ωB97X-D3(BJ) gives gaseous MoCpMe2⁺ (triplet, cation of: (cyclopentadienyl)dimethylmolybdenum) (remark: a ground state's spin is unsure) a center-to-ligand d_min(Mo–C) of 2.061 Å, a max. central atom-ligand distance d(Mo-C) of 2.366 Å, a C–Mo–C interatomic angle of 119 degrees, a C-Mo-Cp angle (min.) of 114 degrees and a widest angle at molybdenum between carbon and a cyclopentadienyl ring centroid of 128 degrees.

r²SCAN predicts that Ca at the Al position (Ca_Al) in α-aluminium oxide (net spin moment: 3 μB for charge +2, 2 μB for charge +1) (remark: the spin is unsure; one charge would lose its carrier to a band; this method missed its lab check) has a trap level Et − Ev (+/2+) of -0.26 eV and a trap depth Ec − Et (+/2+) of 7.41 eV.

r2SCAN-D4/SMD//B3LYP-D4 predicts that the reaction CH3C(O)OOH + Si(OH)(SiH3)2(OSiH3) → CH3COOH + Si(OH)(SiH3)(OSiH3)2 in aqueous solution (1 molar in pure water, molecules treated as undissociated, explicit solvent omitted) (remark: checked against only a few measurements) has a ΔrG(25 °C) of -529.2 kJ mol⁻¹.

DD-RSH-CAM gives Gd at the Ga position (Gd_Ga) in α-gallia a nearest-neighbour distance dNN of Gd (neighbour: O), charge +2 of 2.08 Å, a Δr(Gd) from the lattice site, q = +2 of 0.55 Å, a nearest-neighbour distance dNN of Gd (neighbour: O), charge +1 of 2.14 Å, a Δr(Gd) from the lattice site, q = +1 of 0.35 Å, a nearest-neighbour distance dNN of Gd (neighbour: O), charge 0 of 2.13 Å and a Δr(Gd) from the lattice site, q = 0 of 0.29 Å.

optB88-vdW//rev-vdW-DF2 gives Ti(CH3)(NH)Cl3 adsorbed on the N/Ti-terminated TiN(100) surface (remark: the same calculation in rev-vdW-DF2 missed its lab check) an E_form (ref. Ti(s), CH4(g), HCl(g), NH3(g), H2(g)) of -6.77 eV.

PBE0-D3(BJ)//ωB97X-D3(BJ) gives the gas-phase DEA reaction SnFCl2 + e⁻ → SnCl2⁻ + F (remark: not checked against measurements) a thermochemical threshold at 0 K of 1.22 eV.

r2SCAN+rVV10 predicts that the band of the bend of OH bonded to Si (mixed with the motion of the slab's own bonds; Si-O stretch of OH bonded to Si; 2 modes per cell) at the reacting site before the step O-H* + SiH2I2 → O-SiH2I* + HI on hydroxylated (101) face of α-cristobalite SiO2 with 4.9 OH nm⁻² present as single silanols (1.6 nm² supercell) (remark: such values missed their lab check in r2SCAN+rVV10) has an intensity-weighted average harmonic wavenumber of 982 1/cm and a ν̃_harm with H replaced by ²H of 770 1/cm.

rev-vdW-DF2 gives CH3CC* dissociation to CH2CC* + H* over the Ru/Si-terminated CsCl-type RuSi(110) slab (remark: not checked against measurements) a reaction energy relative to isolated adsorbed species, without coadsorbate interactions of 0.50 eV.

ωB97M-V without VV10//ωB97X-D3(BJ) gives gaseous LaCl2 (name: lanthanum dichloride) a dipole moment μ of 4.91 D.

rev-vdW-DF2 gives RhH(CO)3(ads) on Rh(111) a Rh–H bond length in the adsorbate of 1.67 Å.

r2SCAN with HSE06 band edges predicts that an interstitial Ar atom (Ar_i) in monoclinic zirconium oxide (P2_1/c) (growth conditions chosen to minimise the dopant's formation energy, Ar chemical potential 0 eV referenced to the element) (remark: a lower state may be missing; not checked against measurements) has a formation energy E_f of the defect with charge +2 for a Fermi level at the top of the valence band of 3.05 eV, a formation energy E_f of the defect with charge +1 for a Fermi level at the top of the valence band of 4.93 eV, a formation energy E_f of the defect with charge 0 for a Fermi level at the top of the valence band of 6.31 eV, a formation energy E_f of the defect with charge -1 for a Fermi level at the top of the valence band of 11.12 eV and a defect formation energy E^f for a mid-gap Fermi level of 6.31 eV.

HSE predicts that ZrO2 in the polar orthorhombic Pca2_1 structure with Mo replacing 6.25% of the cations and 3.12% of the cation sites left empty for charge compensation (at zero stress, single quasirandom Zr29Mo2O64 supercell without domain walls, tensor axes: 1 long axis, 3 along P (P = 0 in fluorite)) (remark: not checked against measurements) has a piezoelectric modulus d33 of -3.2 pm/V, a piezoelectric modulus d31 of -12.9 pm/V, a piezoelectric modulus d32 of -4.3 pm/V, a piezoelectric modulus d15 of -10.7 pm/V, a piezoelectric modulus d24 of 4.2 pm/V and a thin-film piezoelectric coefficient d33,f along c, substrate-clamped of -6.41 pm/V.

harmonic transition-state theory on RPBE//rev-vdW-DF2 gives the formation of SiF3* and an adsorbed chlorine atom from SiClF3* on silicon-terminated C49-type TiSi2(021) (Miller indices for a < c < b) (remark: the saddle is mainly another motion than the bond's breaking; the reactant is unbound in this method, so this means little) a log₁₀ of the forward rate constant kf (s⁻¹) at 200 °C of 3.9, a log₁₀ of the forward rate constant kf (s⁻¹) at 300 °C of 5.3 and a log₁₀ of the forward rate constant kf (s⁻¹) at 400 °C of 6.3.

ωB97X-D3(BJ) predicts that the transition state for gas-phase ligand exchange between WCl6 and SiH2I2 to give WCl5I and SiH2ClI (on the singlet potential energy surface) has a length of the breaking W–Cl bond of 2.66 Å, a Mayer bond order of the breaking W–Cl bond of 0.50, a length of the breaking Si–I bond of 2.71 Å, a Mayer bond order of the breaking Si–I bond of 0.61, a bond-forming W···I distance of 2.82 Å and a Mayer's bond order for the nascent tungsten-iodine bond of 0.78.

rev-vdW-DF2 gives an ordered monolayer of the thiol C6H6S (R-SH → RS* + ½ H2, R = phenyl) on bare Ta(110) (4.35 molecules per nm², 2 per cell) (remark: not checked against measurements) a per-molecule reaction energy ΔEr (from the uncoated surface and gaseous reactant, ΔEr < 0 favorable) of -3.07 eV, a ΔE_rxn per unit area (vs uncoated surface + gas, negative if exothermic) of -13.4 eV/nm² and a substrate workfunction (WF) before SAM deposition of 5.02 eV.

PBEsol with spin–orbit coupling + Landauer transport gives the W/Ta(4 ML)/W heterostructure with all layers bcc (110) (listed bottom to top, strain ≤ 2.7%, close-packed rows parallel) (remark: the same calculation in r2SCAN missed its lab check on sharp joins of pure metals; an idealized interface) a specific resistance (resistance × area) of 1.47 fΩ m², a mean electron reflection probability of 51.6 % and a Landauer conductance per unit area of 0.3520 ×10¹⁵ S/m².

DFT-LDA predicts that wurtzite AlN alloyed with Ca and Si at 4.17% and 4.17% of the cation sites, respectively (zero external stress, random alloy modelled by one Al44Ca2Si2N48 SQS) (remark: not checked against measurements) has an a of 3.106 Å and a unit-cell parameter c of 4.968 Å.

HISS predicts that H_i in a-In-Ga-Zn-O (In:Ga:Zn = 2:3:1) (remark: a learned potential made the glass; not checked against measurements) has an inter-sample SD of the (+1/-1) defect transition level from each charge state's minimum-energy site (non-hydride configurations excluded at q = -1) of 0.13 eV.

HSE predicts that interstitial F in ferroelectric LiTaO3 (R3c) (with the pure elements as reservoirs) (remark: a lower state may be missing; not checked against measurements) has a defect formation energy E^f for a mid-gap Fermi level of -0.26 eV, a favoured charge state with the Fermi energy at the middle of the band gap of -1 e and a formation energy E_f of the defect with charge -1 for a Fermi level at the top of the valence band of 2.49 eV.

r2SCAN + a Boltzmann size-effect model predicts that Cu2Sb (P4/nmm) ((110) top surface, current along [1-10], single crystal with fully diffuse surfaces) (remark: not checked against measurements; its bulk resistivity comes from a calculation that missed its lab check) has a thin-film resistivity at 295 K and 5 nm thickness of 17.7 uOhm cm, a thin-film resistivity at 295 K and 10 nm thickness of 13.3 uOhm cm and a thin-film resistivity at 295 K and 20 nm thickness of 10.9 uOhm cm.

GGA-PBEsol predicts that orthorhombic V3GeN (Cmcm) (relaxed using the r2SCAN functional, a the shortest axis and b the longest) (remark: a lower, magnetic state may exist) has a ballistic conductance per unit area across the (001) plane of 0.655 ×10¹⁵ S/m², a ballistic conductance per unit area across the (100) plane of 0.623 ×10¹⁵ S/m², a ballistic conductance per unit area across the (010) plane of 0.534 ×10¹⁵ S/m², a ballistic conductance per unit area across the (110) plane of 0.622 ×10¹⁵ S/m², a ballistic conductance per unit area across the (101) plane of 0.665 ×10¹⁵ S/m² and a ballistic conductance per unit area across the (011) plane of 0.667 ×10¹⁵ S/m².

optB86b-vdW gives a 5-layer stack of MoS2 in AbA BcB CbC BcB CbC stacking (stacking notation starts at the bottom, capitals mark anions) (remark: not checked against measurements) a vdW gap d_vdW between layers 1 and 2 from the bottom (atomic plane to atomic plane) of 3.047 Å, a vdW gap d_vdW between layers 2 and 3 from the bottom (atomic plane to atomic plane) of 3.057 Å, a vdW gap d_vdW between layers 3 and 4 from the bottom (atomic plane to atomic plane) of 3.058 Å and a vdW gap d_vdW between layers 4 and 5 from the bottom (atomic plane to atomic plane) of 3.058 Å.

GGA-PBEsol predicts that chlorine substituted for molybdenum at the (103)[010] symmetrical tilt grain boundary in C11b-structured MoSi2 (solute concentration at the boundary of 1 atom/0.99 nm²) (remark: not checked against measurements) has a change in Griffith work of interfacial separation per solute atom (Rice-Wang, negative if embrittling), solute kept at the site where cleavage finds it of -5.22 eV.

r2SCAN+rVV10 predicts that MoO2Cl2 adsorbed on a full inhibitor layer of (dimethylamino)trimethylsilane (bound by SiMe3(NMe2) → SiC5H14N* + ½ H2; 2.0 per nm²), less one molecule per cell, on bare Mo(110) (1.54 nm² cell) (remark: not checked against measurements) has a molecular adsorption energy (negative if bound) of -5.57 eV.

binary-encounter-Bethe (BEB) theory on Hartree-Fock orbitals with an ωB97M-V threshold gives gaseous GeH3 (name: germyl radical) (remark: not checked against measurements) a Maxwell-averaged electron ionisation rate coefficient ⟨σv⟩ at Te = 2 eV of 2.8e-16 m³/s, a Maxwell-averaged electron ionisation rate coefficient ⟨σv⟩ at Te = 3 eV of 1.8e-15 m³/s, a Maxwell-averaged electron ionisation rate coefficient ⟨σv⟩ at Te = 5 eV of 1e-14 m³/s and a Maxwell-averaged electron ionisation rate coefficient ⟨σv⟩ at Te = 10 eV of 4.4e-14 m³/s.

rev-vdW-DF2 predicts that an adlayer of CH3O on Cu(111) (0.9 nm² cell) has an electron work function at a surface coverage of 5.5 nm⁻² of 3.54 eV, a Δq_Bader per adsorbate (mean, negative for electron gain) at 5.5 nm⁻² of -0.59 e, an electron work function at a surface coverage of 6.7 nm⁻² of 3.48 eV, a Δq_Bader per adsorbate (mean, negative for electron gain) at 6.7 nm⁻² of -0.59 e, an electron work function at a surface coverage of 7.8 nm⁻² of 3.56 eV and a Δq_Bader per adsorbate (mean, negative for electron gain) at 7.8 nm⁻² of -0.59 e.

ωB97M-V//ωB97X-D3(BJ) predicts that the gas-phase dissociative ionization e⁻ + In(vinyl) → In + C2H3⁺ + 2 e⁻ (remark: not checked against measurements) has a thermochemical threshold at 0 K of 11.03 eV.

ωB97M-V//ωB97X-D3(BJ) predicts that gaseous Rh(OH)3⁻ (anion of: trihydroxorhodium) has a spin degeneracy of the electronic ground state of 2.

r2SCAN+rVV10 gives a shorted capacitor of wurtzite Al0.75Y0.25N (0001) between N-ended NbN(111) electrodes (8 cation planes thick, ordered alloy with zigzag chains of the rarer cation, rock-salt NbN strained to fit the film, abrupt single-domain model, at the interface that the polarization points away from) (remark: not checked against measurements; the electrode is strained by up to 7.4%; an electrode reconstructed; the film reconstructed here) an interlayer spacing between the last cation layer of the film and the first electrode layer of 2.95 Å, a buckling of the first electrode layer of 0.29 Å, a Bader charge per unit area of the electrode half nearer the interface of 1.76 e/nm², a mean Bader charge q_Bader of the film's outermost N of -2.07 e and a maximum vertical offset Δz of the film's N from its outermost cations (positive toward the electrode) of 0.50 Å.

HSE predicts that Au_ad on free-standing ML β-As (remark: such sites, shapes and spins missed their lab check) has a height of the Au atom above the outermost atomic plane (q = 0) of 1.76 Å, a Bader charge of the Au atom in charge state 0 of -0.16 e, a total spin magnetisation (q = -1) of 0.0 μB, a d_min(Au–As) in charge state -1 of 2.74 Å, a height of the Au atom above the outermost atomic plane (q = -1) of 1.86 Å and a Bader charge of the Au atom in charge state -1 of -0.36 e.

rev-vdW-DF2//r2SCAN+rVV10 predicts that the reaction Si2H5* → SiH* + SiH4(g) (elimination from an adsorbed fragment; the group's SiH3 leaves with one of its own H atoms) at the two atoms of one dimer (Ge-Si2H5 and Ge-H) on H/Si(001)-(2×1), H-covered everywhere but the reaction site (surface cell area 2.36 nm²) (remark: not checked against measurements) has a reaction energy to the separated products of 1.81 eV, a ΔE_rxn (adsorbed products, before desorption) of 1.68 eV and an energy cost of desorbing the gaseous product from the surface of 0.13 eV.

r2SCAN-D4//ωB97X-D3(BJ) predicts that dissociative electron attachment to gas-phase W(CF3)Cl5 forming CF3⁻ and WCl5 (remark: not checked against measurements) has a thermochemical threshold at 0 K of -0.50 eV.